Formula & Case & Functional & Remark & Total electron ionization cross section at 10 eV [Å²] & Total electron ionization cross section at 12 eV [Å²] & Total electron ionization cross section at 15 eV [Å²] & Total electron ionization cross section at 20 eV [Å²] & Total electron ionization cross section at 30 eV [Å²] & Total electron ionization cross section at 50 eV [Å²] \\
\hline
gaseous MnI(CO)5 & name: pentacarbonyliodomanganese & binary-encounter-Bethe (BEB) theory on G0W0 levels//ωB97X-D3(BJ) & not checked against measurements & 0.636 & 2.03 & 3.86 & 7.74 & 14.9 & 21.2 \\